Mo2ZrTiN4 [P4mm] was studied in DFT (r2SCAN), where its enthalpy of formation equals -1.0 eV/atom.